1. (10-2) C9H4MnN2O4 surface (P2_1/c), outermost layer OH, subsurface H, from the bulk band edges: HSE conduction band minimum below the vacuum level 2.29 eV
2. (001) CdGeN2 surface (I-42d), outermost layer a half layer of N, subsurface CdGe: r²SCAN energy of filled surface states above the top of the valence band 0.59 eV, offset of the empty surface band minimum below the bulk CBM 0.15 eV, scalar surface stress ½ Tr f (positive if tensile) 1.1 N/m
3. (0001) Ni2Te surface (P-3m1), outermost layer Te, subsurface Ni: r2SCAN+rVV10 E_vac − E_F 4.24 eV
4. Sr3Si2As4 (C2/c), self-trapped electron: r2SCAN+rVV10 (remark: no self-trapped carrier was found) self-trapping energy E_ST 0.00 eV
5. InSb2Te4 (R-3m): r2SCAN+rVV10 volume 31.7 Å3/atom
6. YPS4 (I4_1/acd), Ca_Y, 8a (0, 0.25, 0.38), allowed μ_i giving the lowest defect ΔH_f: r2SCAN with HSE06 band edges E_form (E_F at midgap) -0.06 eV
7. delafossite AgScO2, N_O: r2SCAN with HSE06 band edges ZPL (e⁻ capture at q = 0) 2.36 eV, E_rel (e⁻ capture at q = 0) 0.72 eV, mean energy of the phonons coupled to electron capture by a center of charge 0 54 meV, lower limit of the Huang-Rhys parameter for electron capture at q = 0 13.4, classical barrier for nonradiative electron capture in the 0 charge state 0.93 eV, vertical emission energy for radiative electron capture by the 0 state 1.64 eV
8. Ba3CoNb2O9 (P-3m1), Co_Nb–Nb_Co double antisite, charge: 0: r2SCAN+U formation energy of a close antisite pair 1.10 eV
9. (10-1) KPrSiS4 surface (P2_1), outermost layer Pr, subsurface S: r2SCAN+rVV10 displacement of surface praseodymium atoms away from the middle of the slab -0.35 Å
10. Ba3Y2O6 (I4/mmm), F_O, 8g position, fractional coordinates 0, 0.5, 0.08, growth environment where the defect forms most readily: r2SCAN with HSE06 band edges (remark: further charges may be stable) formation energy in the +1 charge state with the Fermi level at the valence band maximum -3.05 eV
11. InGaZnO4 (P2/m), Al_Ga–Al_Ga, modeled as an ordered alloy: PBE0 pairing energy for (Al_Ga-Al_Ga) (q = 0) from Al_Ga (q = 0) + Al_Ga (q = 0) (> 0 is attractive) -0.01 eV
12. ZrP2O7 (Pnnm), F_O, 8h position, fractional coordinates 0.2, 0.93, 0.27: DD-RSH-CAM (remark: The perfect crystal gains by a distortion that a defect or a carrier set off in another calculation, so it is probably unstable at 0 K, and these numbers are for the undistorted form) ε(+1/−1) − E_v 6.23 eV, E_c − ε(+1/−1) 2.79 eV